First-principles data

NiAgPt2 (space group R-3m, no. 166); WC (remark: doubtful); mean density of states in a window of roughly ±0.2 eV centred on EF 1.128 states/eV per atom
NbMoN2 (space group P-6m2, no. 187); PW91; mean density of states in a window of roughly ±0.2 eV centred on EF 0.479 states/eV per atom; Fermi-surface average of vF 3.724 10⁵ m/s; Voigt–Reuss–Hill shear modulus 142.6 GPa; Hill-averaged Young's modulus 373.2 GPa; elastic stiffness c11 563.6 GPa; elastic stiffness c12 216.0 GPa
SnCo3O4 (space group P3m1, no. 156); GGA-PBEsol; mean density of states in a window of roughly ±0.2 eV centred on EF 0.861 states/eV per atom; spin polarization ratio near the Fermi energy -31.38 %; highest spin moment of any atom 2.273 μ_B
LaPt2Si (space group R-3m, no. 166), +2% [11-20] uniaxial strain; GGA-PBE; mean density of states in a window of roughly ±0.2 eV centred on EF 0.450 states/eV per atom; Fermi-surface average of vF 6.246 10⁵ m/s; strain energy 3.116 meV per atom; axial stress under uniaxial loading (tensile positive) 2.359 GPa
Ag2InSn (space group Cmmm, no. 65), +2% isotropic strain within the (010) plane; GGA-PBEsol (remark: doubtful); mean density of states in a window of roughly ±0.2 eV centred on EF 0.334 states/eV per atom
alpha-tantalum hemicarbide (space group P-3m1, no. 164); DFT-LDA; mean density of states in a window of roughly ±0.2 eV centred on EF 0.236 states/eV per atom; Fermi-surface average of vF 3.946 10⁵ m/s
TaNb2CN2 (space group Imm2, no. 44), +2% isotropic strain within the (010) plane; r²SCAN; mean density of states in a window of roughly ±0.2 eV centred on EF 0.268 states/eV per atom
Ga4Sb3As (space group P-43m), +1% uniaxial strain along [001]; DFT-LDA; mean density of states in a window of roughly ±0.2 eV centred on EF 0.022 states/eV per atom; strain energy 0.543 meV per atom; axial stress under uniaxial loading (tensile positive) 0.670 GPa
TiVO4 (space group Cmmm, no. 65), +1.5% isotropic strain within the (100) plane; r²SCAN; mean density of states in a window of roughly ±0.2 eV centred on EF 0.570 states/eV per atom; spin polarization ratio near the Fermi energy 100 %; highest spin moment of any atom 0.905 μ_B
NaMoO3 (space group R-3c, no. 167), initial space group R-3c; r²SCAN; mean density of states in a window of roughly ±0.2 eV centred on EF 0.214 states/eV per atom
NaBaNbBiO6 (space group F-43m, no. 216), pressurized to 4 GPa; GGA-PBEsol; mean density of states in a window of roughly ±0.2 eV centred on EF 0.174 states/eV per atom
ZrAl3-type Pd3Tl, +1.5% isotropic strain within the (110) plane; GGA-PBEsol (remark: doubtful); mean density of states in a window of roughly ±0.2 eV centred on EF 0.374 states/eV per atom